Simulation summary

PBEsol+DMFT at 600 K with a fixed double counting, paramagnetic predicts that ZnFe (space group P4/mmm) has a paramagnetic DMFT band gap of 0.0 eV, a largest instantaneous local magnetic moment along one axis from DMFT of 2.35 Bohr magnetons and a long-time local moment from DMFT of 1.92 Bohr magnetons.